Calculated properties

Calculations on antipolar orthorhombic Pbca Hf0.5Zr0.5O2 with cation fractions of 3.12% aluminum and 3.12% phosphorus (stress-free, one quasi-random Hf15Zr15AlPO64 cell) with HSE06 on r2SCAN+rVV10 geometries (remark: not checked against measurements) yield a highest occupied energy level vs. that of the polar Pca2_1 polymorph, aligned on the anions of -0.04 eV and a conduction band edge relative to that of the polar Pca21 phase, with levels aligned at the anions of -0.08 eV.

With HSE06 on r2SCAN geometries, we obtain for P on C's site at the threading edge (a-type) dislocation in SiC [P63mc] (4H polytype, Burgers vector 1/3⟨11-20⟩, line along [0001], glide plane (1-100), lowest core structure found, one defect per 10.1 Å of line) (remark: the same calculation in r2SCAN missed its lab check in Si; may not be converged with the cell's size; a better reconstructed core would probably bind less) a defect–dislocation binding energy at midgap EF, q = 0 at the core and q = +1 in the bulk, positive for attraction of 3.81 eV and a defect–dislocation interaction energy at defect charge q = +1, with attraction counted as positive of 3.78 eV.

Calculations on the surface reaction CHCCHCCHO(ads) + O(ads) → CHCCHCCO(ads) + OH(ads) on Rh(100) with r2SCAN+rVV10//rev-vdW-DF2 (remark: not checked against measurements) yield a ΔE of reaction with adsorbates at infinite separation of 0.06 eV.

Calculations on yttrium at the hafnium position adjacent to fluorine at the oxygen position in baddeleyite-type hafnium dioxide (charge +1, spin 1/2, on the O site with 3 Hf at a mean 2.08 Å, about C1 symmetry, nucleus: Y with 6 O at 2.15 to 2.40 Å and 1 F at 2.23 Å, part of the defect, 2.4 Å from the atom with the most spin) with r2SCAN on HSE06 geometries yield a spin density integrated over the atom's Voronoi cell of 0.000 electrons.

Calculations on a hydrogen interstitial adjacent to gallium at the aluminum position in alpha-aluminium oxide [No. 167] (charge 0, spin 1/2, about C3 symmetry, nucleus: Al with 6 O at 1.85 to 1.99 Å, 2.79 Å from the atom with the most spin, mean of 6 alike) with HSE06 (remark: this charge is never the stable one; the isotropic part lacks core polarization) yield an aluminum-27 A-tensor principal value closest to zero of -1.59 MHz, an intermediate-magnitude principal value of the ²⁷Al hyperfine tensor of -3.41 MHz and a largest-magnitude principal component of A(²⁷Al) of -3.68 MHz.

Calculations on zinc at the indium position adjacent to aluminum at the indium position in bixbyite indium sesquioxide (charge 0, spin 1/2, on the In site with 6 O at a mean 2.18 Å and the In site with 6 O at a mean 2.19 Å, about C1 symmetry, nucleus: In with 6 O at 2.13 to 2.27 Å, 4.89 Å from the atom with the most spin) with r2SCAN on HSE06 geometries (remark: a lower, rearranged state exists; the sign means little, as η is near 1) yield an e²Qq/h of ¹¹⁵In of -91.9 MHz.

Calculations on BCl3 on the clean zb-ZnS(110) surface (coverage 0.82 per nm², intact) with rev-vdW-DF2//r2SCAN+rVV10 (remark: the same calculation in r2SCAN+rVV10 missed its lab check) yield an adsorption energy (negative if bound) of -0.82 eV.

Calculations on the N penetration TS at NiSi(010) (Ni/Si-terminated) (axes b < a < c, 1.7 N atoms/nm², between its most stable site up to 2.15 Å deep and that 2.15 to 4.3 Å deep) with rev-vdW-DF2 (remark: the saddle leads to a state with a displaced host atom) yield a N vibrational frequency (lower of two transverse modes, frozen lattice) of 512 cm^-1 and a N vibrational frequency (higher of two transverse modes, frozen lattice) of 758 cm^-1.

With ωB97X-D3(BJ), we obtain for the abstraction reaction of Al(CH3CH(CH3)O)(CH3)2 with NH2 in the gas phase, yielding Al(CH3CH(CH2)O)(CH3)2 and NH3 a reaction entropy ΔSr (298 K, 1 bar) of -1.9 J/(mol K) and a ΔZPE_rxn of 1.0 kJ mol⁻¹.

Calculations on PtAl2 [Fm-3m] (fluorite-type structure, in shear on (001) along [110], other stresses relaxed) with r2SCAN (remark: past the first instability in r2SCAN) yield a lowest phonon frequency at 10.5% shear strain (small-supercell wavevectors, translational modes excluded, negative if imaginary) of -0.27 THz, a lowest phonon frequency at 14% shear strain (small-supercell wavevectors, translational modes excluded, negative if imaginary) of -1.28 THz, a lowest phonon frequency at 17.5% shear strain (small-supercell wavevectors, translational modes excluded, negative if imaginary) of -1.81 THz, a lowest phonon frequency at 28% shear strain (small-supercell wavevectors, translational modes excluded, negative if imaginary) of -2.45 THz and a lowest phonon frequency at 42% shear strain (small-supercell wavevectors, translational modes excluded, negative if imaginary) of -3.18 THz.

Calculations on a Zn atom (bonded to 4 O; 3.04 Å from the defect) at an O vacancy holding one H (charge -1; as H on metal; the missing O was bonded to 2 In and 2 Zn; nearest metals Zn at 2.1 Å, In at 2.2 Å, In at 2.3 Å, Zn at 2.8 Å and Zn at 3.0 Å) in amorphous In-Zn-O with In:Zn = 1:3 with HSE06 on r2SCAN geometries (remark: such values missed their lab check; a learned potential made the glass; it may ionize in a larger cell; metals trap two of the electrons, and in HSE06 such forms are almost never as stable as charge +1) yield a ⁶⁷Zn NQCC (C_Q) of 22.5 MHz.

Calculations on a Cl atom (bonded to Al of the surface) of reacted Cl2 (split into Cl (on Al) and Cl (on N)) on clean AlN(10-10) surface (coverage 1.08 per nm²) with PBEsol ΔSCF on r2SCAN+rVV10 geometries (remark: not checked against measurements; other products may be lower) yield a Cl 2p3/2 binding energy minus that of Cl bonded to Cl in gaseous Cl2 of -4.37 eV.

With r2SCAN+rVV10, we obtain for the removal of one surface atom as InI3(g) on I-covered InP(110) at a coverage of 2.7 I atoms/nm², starting from the clean surface (1.47 nm² cell) (remark: not checked against measurements; a rebuilt layer, which a real surface needn't reach; an upper bound) a ΔE_removal at the most favorable site found, with any ligands drawn from the surface of 5.12 eV.

Calculations on the band of the Si-N stretch of NH2 bonded to Si (2 modes per cell) at the reacting site after the step N-H* + Mo(NtBu)2(NMe2)2 → N-Mo(NtBu)2(NMe2)* + HNMe2 on β-Si3N4(0001) with 6.0 NH2 and 6.0 NH per nm² (1.5 nm² cell) with rev-vdW-DF2 (remark: such values missed their lab check in r2SCAN+rVV10; the product may have lower forms) yield a harmonic vibrational frequency (intensity-weighted average) of 821 cm^-1.

With r2SCAN, we obtain for BP (boron phosphide) [No. 216] (in tension along [111], other stresses relaxed) (remark: this method missed its lab check) an ideal tensile strength (ITS, first local maximum in true stress) of 36.4 GPa and a σ_ideal/E of 0.085.

Calculations on the band of the bend of OH bonded to Ga (mixed with the bend of OH bonded to two Zn; one mode per cell) at the reacting site before the step O-H* + O-SiH2(NEt2)* → (O)2SiH2* + HNEt2 (earlier: SiH2(NEt2)2 binds at O-H and loses NEt2 as HNEt2) on amorphous InGaZnO4 with a surface OH density of 6.9 nm⁻² (1.2 nm² cell) with PBEsol (remark: such values missed their lab check in r2SCAN+rVV10; one small patch, and a learned potential made the glass) yield a harmonic wavenumber of 830 cm^-1.

Calculations on the reaction cyclo[CCCHCHCHCH]* → cyclo[CCCCHCHCH]* + H* on Si-terminated tetragonal WSi2(112) precovered with 14.5 Si per nm² (1.24 nm² cell) with rev-vdW-DF2 (remark: not checked against measurements; the surface itself rearranges; an adsorbed state may be short-lived; the layer rearranges into a lower form than its reference; the search may have missed a lower arrangement of the layer) yield a ΔE of reaction with adsorbates at infinite separation of 0.31 eV.

With LC-ωPBE-D3(BJ)/SMD//B3LYP-D4, we obtain for the aqueous cleavage of the Si-Si bond of Si(NH2)3-SiH3 (a cluster model of silicon-rich nitride) by F⁻ (3 further explicit waters, etchant at 1 mol/L, associative path) (remark: this method missed its lab check) a Gibbs free energy change from the separated reactants to the product complex at 25 °C of -54.7 kJ mol⁻¹.

With RPBE on rescaled rev-vdW-DF2 geometries, we obtain for interstitial nitrogen just below the molybdenum (100) surface (the most weakly bound atom of an adsorbed layer of 10.1 N atoms/nm² (8 per cell), with the others left on the surface, most stable site 2.15 to 4.3 Å deep) (remark: the same calculation in rev-vdW-DF2 missed its lab check on pure metals) an energy relative to adsorbed N of 1.85 eV.

With HSE06, we obtain for Co on Y's site in cubic Y2O3 [Ia-3] (charge +2, spin 3, on the Y site with 6 O at a mean 2.28 Å, about C1 symmetry, nucleus: O with 4 Y at 2.20 to 2.37 Å, 5.39 Å from the atom with the most spin) (remark: a lower, rearranged state exists) a site-projected net spin of p character (PAW sphere) of 0.055 electrons.

Calculations on the protonolysis reaction SiHI(CH3)2(g) + HI(g) → SiHI2CH3(g) + CH4(g) with r2SCAN-D4//ωB97X-D3(BJ) yield a ΔH of reaction at 298 K of -78.5 kJ mol⁻¹.

Calculations on beryllium at the gallium position in β-gallia [No. 12] (charge +1, spin 1, on the Ga site with 4 O at a mean 1.84 Å, about C1 symmetry, nucleus: O with 1 Be at 1.73 Å and 2 Ga at 1.93 to 2.13 Å, 2.67 Å from the atom with the most spin) with HSE06 (remark: a lower, rearranged state exists) yield an isotropic hyperfine interaction with the oxygen-17 nucleus of -33.0 MHz, a ¹⁷O anisotropic HFCC A_aniso (A∥ = A_iso + 2A_aniso) of -57.7 MHz, a nuclear quadrupole coupling constant of ¹⁷O of -10.1 MHz, a quadrupolar asymmetry parameter ηQ of 0.21, a spin density integrated over the atom's Voronoi cell of 0.744 electrons and an integrated s spin density inside the atomic PAW sphere of 0.014 electrons.

Calculations on Mn on Ga's site next to interstitial F in wurtzite GaN [P63mc] (charge 0, spin 3/2, about Cs symmetry, nucleus: Mn with 1 F at 1.82 Å and 4 N at 1.92 to 2.02 Å, part of the defect and with the most spin) with PBEsol on HSE06 geometries yield a spin density integrated over the atom's Voronoi cell of 2.810 electrons.

Calculations on an O atom (neighbours Ga at 1.90 Å (which has 5 O), In at 2.15 Å (6 O), Zn at 2.20 Å (5 O), In at 2.27 Å (5 O)) in amorphous In-Ga-Zn oxide (In:Ga:Zn = 3:2:1) (defect-free, quenched sample 3, 1 eV broadening, energy scale calibrated to ZnO's measured peak) with r2SCAN with a full core hole (remark: such values missed their lab check; a learned potential made the glass) yield an oxygen K-edge photoabsorption onset (defined by σ reaching 0.25 Mb) of 532.03 eV, a normalized first moment of the O K-edge XAS spectrum over 528–548 eV of 538.55 eV, a location of the 1st of 4 maxima in the O K-edge absorption cross-section of 534.0 eV, a hν at the 2nd of 4 O K-edge absorption maxima of 538.4 eV, an energy of the 3rd of 4 absorption maxima at the oxygen K edge of 541.3 eV and an oxygen K-edge absorption peak energy (4th of 4 peaks) of 544.9 eV.

With r2SCAN, we obtain for a Ga atom (bonded to 5 O; to 4 O without the defect; 3.47 Å from the defect) at an O vacancy (charge +2; the missing O was bonded to 2 In, 1 Ga and 1 Zn; nearest metals Ga at 2.1 Å, In at 2.3 Å, Zn at 2.6 Å, In at 3.1 Å and Zn at 3.3 Å) in a-InGaZnO (In:Ga:Zn = 1:2:1) (remark: not checked against measurements; a learned potential made the glass; without the cell's charged background, about 0.2 eV higher per unit of positive charge; with the core hole its sign may differ) an initial-state Ga 1s core-level shift (CLS) from the mean Ga binding energy in the defect-free film of -0.05 eV and an initial-state gallium 1s core-electron binding energy minus that of the same atom without the defect of -0.27 eV.

With binary-encounter-Bethe (BEB) theory on Hartree-Fock orbitals with an ωB97M-V threshold, we obtain for gaseous SiClBrI2 (name: bromochlorodiiodosilane) (remark: this method missed its lab check) a peak total electron-impact ionisation cross-section of 19.2 Å².

Calculations on CH3CHCH2/IrSi(011) (b < a < c setting, Si-terminated) with 5.1 Cl/nm² preadsorbed (1.57 nm² cell) with optB88-vdW//rev-vdW-DF2 (remark: the same calculation in rev-vdW-DF2 missed its lab check on clean surfaces) yield an adsorption energy E_ads (negative = bound) of -0.51 eV and a coverage-induced change in adsorption energy from the clean surface (positive if weaker) of 0.59 eV.

Calculations on an O atom (of a hydroxyl; neighbours Ga at 1.86 Å (which has 5 O), In at 2.28 Å (5 O); H at 0.973 Å; 0.97 Å from the defect) at interstitial H (charge +1; as a hydroxyl; nearest metals Ga at 2.5 Å, In at 2.9 Å, In at 2.9 Å, Ga at 3.0 Å and Ga at 3.2 Å) in amorphous In-Ga-O with In:Ga = 1:2 with r2SCAN ΔSCF (remark: a learned potential made the glass; the structure isn't a minimum in HSE06; without the cell's charged background, about 0.2 eV higher per unit of positive charge) yield an EB(O 1s) − ⟨EB(O 1s, defect-free film)⟩ of 1.41 eV.

With r2SCAN, we obtain for the recoil ejection of TiF2 from the surface of initially bare TiN(100) surface with N replaced by 3 F (1.4 per nm²) (kick along the outward normal to the group TiF2 as a whole with ligands that it shared with its neighbours, which has 4 Ti-N and 4 F-Ti bonds to the surface and whose Ti lies 1.79 Å below the highest atom, 0.71 nm² cell at 0 K) (remark: not checked against measurements) an E_removal (neutral TiF2 to infinite separation, unrelaxed) of 9.13 eV.

With PBEsol, we obtain for Ru at the coincidence interface of Mo(110) with Si-terminated 3C-SiC(111) (one solute atom per 0.84 nm², matched at 6:5 surface cells, rotated by 19.5°, SiC strained by 2.3% and 0.2%) (remark: not checked against measurements; an idealized interface, with no sites tried inside the SiC) an E_seg at the most favorable segregation site, relative to a substitutional site in bulk Mo (negative if bound) of -0.67 eV.

With LDA, we obtain for o-Hf0.5Zr0.5O2 (Pca2₁, polar) with 3.12% of O sites vacant and uncompensated ((111) film at +2% biaxial strain, one quasi-random Hf16Zr16O62 cell, uniform polarization reversal through the tetragonal structure) (remark: the same calculation in r2SCAN+rVV10 missed its lab check; the tetragonal structure is distorted; real films switch at far lower fields) a forward intrinsic coercive field (maximum-slope estimate from the switching path) of 14.4 MV/cm and an intrinsic coercive field from the maximum slope of the switching path, backward of 15.1 MV/cm.

With r2SCAN, we obtain for Pt on Ta's site in TaN [P-62m] (the lowest of the inequivalent sites) (remark: not checked against measurements; may not be converged with the cell's size) a solution energy of Pt relative to bulk Pt and bulk Ta of 4.27 eV.